Computed values

compound & space group & case & functional & remark & result \\
\hline
β-Ga$_2$O$_3$ & C2/m & S$_{O}$–Zn$_{Ga}$ complex, charge +3, at a 6-fold site of Ga and a 4-fold site of O, C1 but nearly Cs symmetry, local vibrational mode: the highest of 2 & r2SCAN meta-GGA & - & mode kinetic energy fraction on O at 1.58 Å from the defect S atom (higher value of 2 such neighbors) 0.44; mode kinetic energy fraction on the defect S 0.25; proportion of the vibrational mode's kinetic energy carried by an O neighbour 1.58 Å away from the S of the defect (lesser share of 2 such neighbours) 0.24 \\
near-interface O dangling-bond defect (O bonded to two Al) with additional H in a-Al$_2$O$_3$/monolayer MoS$_2$ & - & 1.3 Å deep in a-Al$_2$O$_3$, measured from interface 1 & HSE06+D3(BJ) & one site in one model; the defect moves or rebonds away from this site; a lower structure may be missing; not checked against measurements & binding energy (positive if bound) relative to interstitial H 6.5 Å into the amorphous Al2O3 (Fermi level at mid-gap of monolayer MoS2) 1.25 eV; binding energy (positive if bound) relative to interstitial H 6.5 Å into the amorphous Al2O3 (Fermi level at the CBM of monolayer MoS2) 1.25 eV \\
tetragonal polymorph of ZrO$_2$ (P42/nmc) & - & pinned to the (101) surface mesh of the polar phase at +3% biaxial strain, own lowest-energy film orientation & HSE06 on r2SCAN+rVV10 geometries & not checked against measurements; the tetragonal cell is distorted, and is tetragonal only on average & calculated band-gap energy 5.7 eV \\
CO$_2$(ads) on RuAl(100) (Al-term., 11.2 CO/nm² preadsorbed) & - & 1.07 nm² surface supercell & rev-vdW-DF2 & this method missed its lab check on clean surfaces; an adsorbed state may be short-lived & chemisorption or physisorption energy (negative if bound) -0.12 eV \\
α-cristobalite SiO$_2$(101) slab bearing 4.9 single silanols (≡Si-OH) per square nanometer of surface & - & band of the O-H stretch of hydrogen-bonded OH bonded to Si (one mode per cell) at the reacting site after the step O-HfCl3* + H2S → O-HfCl2(SH)* + HCl (earlier: HfCl4 binds at O-H and loses Cl as HCl), 1.6 nm² supercell & DFT (PBEsol) & not checked against measurements; the product may have lower forms; rough, from few k-points & in-plane IR intensity per cell (x + y) 1500 km/mol \\
the aqueous cleavage of the Ge-O bond of Ge(SiH3)3-OH (a cluster model of SiGe) by acid hydrolysis with H3O⁺ & - & 3 further explicit waters, etchant at 1 mol/L, associative path & ωB97M-V/SMD//B3LYP-D4 & this method missed its lab check & ΔG of the reactant complex vs. separated reactants (25 °C) 21.2 kJ/mol; first transition-state free energy with respect to infinitely separated reactants (germanium–oxygen bond formation and hydrogen transfer, 25 °C) 35.1 kJ/mol; Gibbs free energy of TS2 (Ge–O bond cleavage with H transfer) relative to the separated reactants at 25 °C 31.4 kJ/mol; G$_{rel}$ of the product complex (25 °C, reference: infinitely separated reactants) 19.6 kJ/mol \\
ordered Hf$_{0.5}$Zr$_{0.5}$O$_2$ & Pc & Al$_{Hf}$–Ta$_{Hf}$ complex, ordered phase of the alloy, minimum-energy defect configuration at each q & HSE06 hybrid DFT & not checked against measurements & algebraically smallest eigenvalue of P$_{ij}$, the elastic dipole tensor, in the 0 charge state (positive if the crystal expands) -13.9 eV; P$_2$ (q = 0), elastic dipole tensor eigenvalue with P$_1$ ≤ P$_2$ ≤ P$_3$ (positive for expansion) -11.4 eV; maximum eigenvalue of the elastic dipole tensor P$_{ij}$ for q = 0 (positive = expansive) -0.8 eV \\
OH-terminated Si(111) (one OH per surface Si atom) & - & In atom (in C2H6In; bonded to 2 C, and to O of the surface) of reacted InMe3 (split into C2H7InO (with OH from the slab, with no bond to the surface) and CH3 (on Si)), surface concentration Γ = 0.87 nm⁻² & r2SCAN+rVV10 & an idealized termination; other products may be lower & In-C bond length (min) 2.13 Å; longest In–C bond 2.14 Å; interatomic distance of the In-O bond (adsorbate to substrate) 2.10 Å; vertical position with respect to the top non-H surface atom prior to adsorption 2.6 Å \\
rock salt AlN with Li on 12.5% of the cation sites and Si on 25% of the cation sites & - & stress-free, one quasi-random Al30Si12Li6N48 cell & HSE06 on r2SCAN+rVV10 geometries & not checked against measurements & valence-band-edge shift from the wurtzite phase, referenced to the anions -0.36 eV; CBM offset from the wurtzite phase with alignment at the anions 0.31 eV \\
the gas-phase dissociative ionization e⁻ + CoCl2(OMe2) → CoCl2⁺ + Me2O + 2 e⁻ & - & - & CCSD(T)//ωB97X-D3(BJ) & not checked against measurements & thermodynamic energy threshold E$_{thr}$ at 0 K 11.60 eV \\
antiferrodistortive TiSrO$_3$ & - & point defect Os$_{Ti}$, charge +3, spin 1/2, about C1 symmetry, nucleus: Os with 6 O at 1.82 to 1.89 Å, part of the defect and with the most spin & HSE06 hybrid DFT & transition-metal guests' couplings missed their lab check; much of the isotropic part may be the PAW potential's error; the PAW potential made test molecules' isotropic parts too large; some of the distortion may be the host's own; the orbital term is left out, and may be large; the isotropic part lacks core polarization; in a test radical the isotropic part was over 25% off the all-electron value & ¹⁸⁹Os isotropic hyperfine coupling constant -321 MHz \\
the reaction Hf(N(CH3)2)2(NH2)(Cp)* → Hf(N(CH3)2)(NH2)(Cp)* + N(CH3)2* on Hf/N-terminated HfN(100) & - & - & RPBE//rev-vdW-DF2 & - & barrier height from the adsorbed reactant to the transition state 0.51 eV \\